Calculated properties

bare Ni(111) surface, ordered monolayer of the amine C4H11N (R-NH2 → RNH2*, R = butyl), 4.81 molecules per nm², 1 per cell by rev-vdW-DF2 (remark: not checked against measurements; uncertain by about 0.2 μB) → adsorption-induced change in the spin magnetic moment of the ferromagnetic slab -0.2 μB per molecule
bare Co(0001) surface, ordered monolayer of the thiol C18H38S (R-SH → RS* + ½ H2, R = octadecyl), 5.44 molecules per nm², 2 per cell by r2SCAN+rVV10 on rev-vdW-DF2 geometries (remark: not checked against measurements; uncertain by about 0.2 μB) → adsorption-induced change in the spin magnetic moment of the ferromagnetic slab 0.0 μB per molecule